| Compound | Space group | System | Functional | Configurational energy relative to the ordered Amm2 structure containing 67% unlike pairs [meV/atom] |
|---|---|---|---|---|
| Ba$_2$Mg$_4$CoPt | Amm2, No. 38 | Amm2-ordered, unlike-pair fraction 44% | MACE-MPA-0 (machine-learned potential) | 2.611 |